compound & symmetry & case & theory & remark & result \\
\hline
KH$_3$Cu$_2$Se$_2$O$_{10}$ & C2/m & neutral H vacancy (2-fold site), 36 atoms/cell & PBEsol+DMFT & - & largest long-lived d-shell local moment in the paramagnetic state 1.008 μ_B; largest unscreened (instantaneous) d-shell local moment 1.081 μ_B \\
Mg$_3$NiO$_4$ & Pm$\bar{3}$m & Bi incorporated on the Ni sublattice, 1 of 8 replaced & DFT (r2SCAN) & doubtful: the moment doesn't fit the electron count, so bands are partly filled on this k-mesh & total spin magnetic moment of the cell 1.518 μ_B; maximum site-projected spin moment 1.519 μ_B \\